Crystal, Case, Functional, Remark, Static dielectric constant perpendicular to c at fixed strain, ε_33^S (static)
Be-doped wurtzite ZnO with Be on 8.33% of cation sites, "(0001) thin film under +2% biaxial strain, one quasirandom Zn44Be4O48 supercell", DFT-PBEsol, not checked against measurements, 10.16, 11.03
Y-doped wurtzite AlN with Y on 33.3% of cation sites, "(0001) thin film under +2% biaxial strain, one quasirandom Al32Y16N48 supercell", DFT (LDA), not checked against measurements, 11.04, 15.33
Fe-doped wurtzite AlN with Fe on 16.7% of cation sites, "zero pressure, one Al40Fe8N48 SQS", r2SCAN+rVV10, an electronic state is unsure, 8.78, 10.40
Ga-doped wurtzite Al0.67Sc0.33N with Ga on 16.7% of cation sites, "(0001) thin film under -1% biaxial strain, one quasirandom Al24Sc16Ga8N48 supercell", r2SCAN+rVV10, not checked against measurements, 9.61, 12.32
"Ca and Hf co-doped wurtzite AlN (12.5% and 12.5% of cation sites, respectively)", "zero pressure, one Al36Ca6Hf6N48 SQS", hybrid DFT (HSE06), -, 9.12, 11.60
"Zn and Si co-doped wurtzite AlN (8.33% and 8.33% of cation sites, respectively)", "(0001) thin film under 0% biaxial strain, one quasirandom Al40Zn4Si4N48 supercell", r2SCAN+rVV10, not checked against measurements, 8.13, 9.54
B-doped wurtzite Al0.67Sc0.33N with B on 4.17% of cation sites, "zero pressure, one Al30Sc16B2N48 SQS", hybrid DFT (HSE06), -, 9.53, 14.70
Sc-doped wurtzite GaN with Sc on 58.3% of cation sites, "zero pressure, one Sc28Ga20N48 SQS", r2SCAN+rVV10, not checked against measurements, 11.48, 20.66
"Ca and Ta co-doped wurtzite AlN (25% and 12.5% of cation sites, respectively)", "zero pressure, one Al30Ca12Ta6N48 SQS", DFT (LDA), -, 11.41, 14.81
wurtzite GaN with B on 8.33% of the cation sites, "(0001) film at 0% biaxial strain, one quasi-random Ga44B4N48 cell", r2SCAN+rVV10, not checked against measurements, 9.74, 10.92
wurtzite GaN with Zn on 6.25% of the cation sites and compensating vacancies on 2.08% of the N sites, "stress-free, one quasi-random Ga45Zn3N47 cell", hybrid DFT (HSE06), not checked against measurements, 9.34, 10.18
Ca-doped wurtzite ZnO with Ca on 8.33% of cation sites, "zero pressure, one Zn44Ca4O48 SQS", hybrid DFT (HSE06), not checked against measurements, 8.08, 9.26
Sc-doped wurtzite AlN with Sc on 16.7% of cation sites, "(0001) thin film under 0% biaxial strain, one quasirandom Al40Sc8N48 supercell", r2SCAN+rVV10, not checked against measurements, 8.61, 10.92
wurtzite Al0.67Sc0.33N with Y on 16.7% of the cation sites, "(0001) film at +2% biaxial strain, one quasi-random Al24Sc16Y8N48 cell", DFT-PBEsol, not checked against measurements, 11.64, 21.27
wurtzite AlN with Mg on 8.33% of the cation sites and Zr on 8.33% of the cation sites, "(0001) film at -2% biaxial strain, one quasi-random Al40Mg4Zr4N48 cell", DFT-PBEsol, not checked against measurements, 8.93, 11.29
Sc-doped wurtzite AlN with Sc on 25% of cation sites, "(0001) thin film under -2% biaxial strain, one quasirandom Al36Sc12N48 supercell", r2SCAN+rVV10, not checked against measurements, 8.83, 10.96
Gd-doped wurtzite GaN with Gd on 8.33% of cation sites, "(0001) thin film under -2% biaxial strain, one quasirandom Ga44Gd4N48 supercell", DFT-PBEsol, not checked against measurements, 10.34, 11.83
wurtzite GaN with Zn on 25% of the cation sites and Mo on 8.33% of the cation sites, "stress-free, one quasi-random Ga32Zn12Mo4N48 cell", hybrid DFT (HSE06), not checked against measurements, 12.29, 13.68
Ga-doped wurtzite Al0.75Sc0.25N with Ga on 8.33% of cation sites, "(0001) thin film under -1% biaxial strain, one quasirandom Al32Sc12Ga4N48 supercell", DFT (LDA), not checked against measurements, 9.43, 11.91
Lu-doped wurtzite AlN with Lu on 8.33% of cation sites, "(0001) thin film under -1% biaxial strain, one quasirandom Al44Lu4N48 supercell", r2SCAN+rVV10, not checked against measurements, 8.04, 9.66
"Zn and Si co-doped wurtzite AlN (16.7% and 16.7% of cation sites, respectively)", "(0001) thin film under -3% biaxial strain, one quasirandom Al32Zn8Si8N48 supercell", DFT (r2SCAN), not checked against measurements, 8.03, 9.32
wurtzite GaN with Li on 12.5% of the cation sites and Si on 25% of the cation sites, "stress-free, one quasi-random Ga30Si12Li6N48 cell", r2SCAN+rVV10, not checked against measurements, 9.54, 10.48
Mg-doped wurtzite ZnO with Mg on 66.7% of cation sites, "(0001) thin film under -3% biaxial strain, one quasirandom Mg32Zn16O48 supercell", r2SCAN+rVV10, not checked against measurements, 5.97, 6.62
La-doped wurtzite GaN with La on 33.3% of cation sites, "(0001) thin film under +1% biaxial strain, one quasirandom Ga32La16N48 supercell", r2SCAN+rVV10, not checked against measurements, 17.41, 20.57